When osmium incorporated on the hafnium sublattice in monoclinic hafnium dioxide (charge 0, spin 1, about C1 symmetry, nucleus: O with 1 Os at 1.98 Å and 2 Hf at 2.07 to 2.09 Å, 1.98 Å from the atom with the most spin) is calculated with PBEsol on HSE06 geometries, the ¹⁷O isotropic hyperfine coupling constant is -2.05 MHz, the anisotropic part b of the ¹⁷O hyperfine interaction (A∥ = a_iso + 2b) is -4.15 MHz, the e²qQ/h for ¹⁷O is -3.95 MHz and the spin density integrated over the atom's Voronoi cell is 0.057 electrons.